Calculations on a surface Pd atom (bonded to 9 Pd, and to N and 3 Si of the adsorbate; 0.1 Å below the adsorbate-free surface's top heavy atom) beside reacted trisilylamine (split into H6NSi3 (on Pd) and 3 × H (on Pd)) on bare Pd(111) surface (adsorbate coverage of 0.95 per nm²) with r²SCAN on r²SCAN+rVV10 geometries (remark: other products may be lower) yield an initial-state Bader charge of Pd (no core hole) of -0.01 e and a Bader charge of Pd with the core hole (hole charge included) of 0.20 e.